Simulation summary

Compound & Space group & Theory & Result & expt. \\
\hline
Ni2ZnAl2 & P-3m1 & r2SCAN meta-GGA & permittivity at 633 nm (ε1) -3.9; permittivity at 633 nm (ε2) 11 & - \\
Ba5NbN5 & Pbcm & r2SCAN meta-GGA & electron mass (along b) 0.43 m_e; electron mass (along c) 0.54 m_e; electron mass (along a) 0.66 m_e & - \\
monoclinic NpTl$_{2}$Li$_{2}$S$_{4}$ & C2/m & r2SCAN shifted to the HSE06 gap & calculated onset above band gap 0.59 eV; onset of direct absorption at 10 per μm 3.38 eV; direct absorption at 589 nm 0.00 per μm; efficiency of an ideal solar cell 0.5 μm thick by direct absorption 8.8 % & - \\
monoclinic SnSc$_{2}$Tl$_{2}$S$_{6}$ & C2/m & HSE06 hybrid DFT & calculated band gap 1.22 eV & - \\
tetragonal Ga$_{4}$Pt$_{3}$Ca$_{2}$Ge & P$\bar{4}$m2 & r2SCAN meta-GGA & mean Bader basin volume (Ca) 13.8 Å³; mean Bader basin volume (Pt) 26.8 Å³; mean Bader basin volume (Ga) 15.4 Å³; mean Bader basin volume (Ge) 20.4 Å³ & - \\
orthorhombic Zn$_{3}$YAs$_{3}$ & Pnma & HSE06 hybrid DFT & calculated band gap 0.56 eV & - \\
orthorhombic Pd$_{2}$NiTa & Pmmn & r2SCAN meta-GGA & mean Bader basin volume (Ta) 12.8 Å³; mean Bader basin volume (Ni) 12.1 Å³; mean Bader basin volume (Pd) 16.0 Å³ & - \\
monoclinic UGaBr$_{6}$ & C2/m & r2SCAN+rVV10 & mean Bader charge (Ga) 0.76 e; mean Bader charge (U) 2.24 e; mean Bader charge (Br) -0.50 e & - \\
Y3Pt7Cu2 & R-3m & r2SCAN meta-GGA & electrons per atom (filled shells, Y 4d) 2.0; band centre from the Fermi level (filled shells, Y 4d) -3.07 eV; electrons per atom (filled shells, Pt 5d) 9.0; band centre from the Fermi level (filled shells, Pt 5d) -3.52 eV; electrons per atom (filled shells, Cu 3d) 9.7; band centre from the Fermi level (filled shells, Cu 3d) -2.76 eV & - \\
MgS & P63/m & r2SCAN+rVV10 shifted to the HSE06 gap & refractive index at 589 nm (across c) 1.86; refractive index at 589 nm (along c) 1.89 & MgS (Fm-3m): refractive index = 2.271 (at 589 nm, 298 K) \\
orthorhombic Ni$_{2}$FeHf$_{3}$ & Cmmm & r2SCAN meta-GGA & magnetisation 0.17 T; spin polarisation at Fermi level -15 % & - \\
tetragonal AlFeRh$_{2}$ & P4/mmm & r2SCAN meta-GGA & resistivity times mean free path along worst axis 47.8 ×10⁻¹⁶ Ω m² & - \\
rhombohedral ZnIr$_{2}$Ba & R3m & r2SCAN meta-GGA & interband ε2 (0.5 eV) 28; interband ε2 (0.75 eV) 17; interband ε2 (1 eV) 14; interband ε2 (1.25 eV) 12; interband ε2 (1.5 eV) 12; interband ε2 (2 eV) 11 & - \\
trigonal OsBiCaO$_{6}$ & P$\bar{3}$1c & r2SCAN meta-GGA & quadrupole coupling size (Bi) 182 MHz; highest NQR line (Bi) 30.4 MHz; field gradient Vzz (O) -5.75 ×10²¹ V/m²; field gradient's asymmetry (O) 0.80; quadrupole coupling size (O) 3.56 MHz; highest NQR line (O) 0.972 MHz & - \\
monoclinic Y$_{5}$SbS$_{5}$ & C2/m & r2SCAN+rVV10 & energy of formation -2.14 eV per atom & - \\
tetragonal AlPd$_{15}$Hf$_{4}$ & P4/mmm & r2SCAN meta-GGA & colour CIELAB (L*) 82; colour CIELAB (a*) -2; colour CIELAB (b*) -2; colour CIELAB (C*) 3 & - \\
tetragonal CrMo$_{4}$Nb & P4/mmm & r2SCAN meta-GGA & magnetisation 0.087 T; spin polarisation at Fermi level -11 % & - \\
monoclinic Pd$_{2}$AgO$_{4}$ & C2/m & r2SCAN meta-GGA & resistivity times mean free path along worst axis 337 ×10⁻¹⁶ Ω m² & - \\
tetragonal Al$_{4}$Ag$_{5}$ & I4/mmm & r2SCAN meta-GGA & plasma frequency 5.83 eV; rms Fermi velocity 7.79 ×10⁵ m/s; resistivity times mean free path 13.1 ×10⁻¹⁶ Ω m²; lowest plasma frequency 4.95 eV; highest plasma frequency 7.28 eV; resistivity times mean free path along best axis 9.37 ×10⁻¹⁶ Ω m² & - \\
orthorhombic SnPt$_{2}$RhBa$_{8}$ & Cmmm & r2SCAN meta-GGA & mean Bader basin volume (Ba) 41.7 Å³; mean Bader basin volume (Rh) 45.1 Å³; mean Bader basin volume (Pt) 51.0 Å³; mean Bader basin volume (Sn) 75.0 Å³ & - \\
monoclinic InK$_{3}$Cl$_{6}$ & P2$_{1}$/c & r2SCAN+rVV10 & mean Bader charge (K) 0.87 e; mean Bader charge (In) 1.75 e; mean Bader charge (Cl) -0.73 e & - \\
orthorhombic Cu$_{2}$SrSe$_{2}$ & Pnma & r2SCAN meta-GGA & distance to the next valence band 0.10 eV & - \\
tetragonal ReTl$_{2}$Br$_{2}$Cl$_{4}$ & I4/mmm & HSE06 hybrid DFT & calculated least direct gap 2.90 eV & - \\
hexagonal Cd$_{2}$Gd & P6/mmm & r2SCAN meta-GGA & mean Bader charge (Gd) 1.31 e; mean Bader charge (Cd) -0.65 e & - \\